## rutile (TiO2), Mg_Ti-Mg_Ti complex, charge -1, spin 1/2, about C1 symmetry, nucleus: Ti with 6 O at 1.73 to 2.14 Å, 3.98 Å from the atom with the most spin
DFT-HSE06 results
remark: this charge is never the stable one
⁴⁷Ti isotropic hyperfine coupling constant: -0.85 MHz
axial component of the ⁴⁷Ti hyperfine tensor, (A∥ − a_iso)/2: -0.24 MHz
⁴⁷Ti quadrupolar coupling constant: -31.2 MHz
EFG asymmetry parameter η: 0.72
Voronoi spin population of the atom: 0.000 electrons
atomic p spin population ρp (PAW sphere): 0.001 electrons

## tetragonal SrTiO3 [I4/mcm], Co on Ti's site, charge -1, spin 2, about C1 symmetry, nucleus: Ti with 6 O at 1.88 to 2.05 Å, 3.89 Å from the atom with the most spin
PBEsol on HSE06 geometries results
remark: hardly checked against measurements for such a metal; the ground state is unsure; some of the distortion may be the host's own
⁴⁷Ti isotropic hyperfine coupling constant: -0.77 MHz
axial component of the ⁴⁷Ti hyperfine tensor, (A∥ − a_iso)/2: -0.40 MHz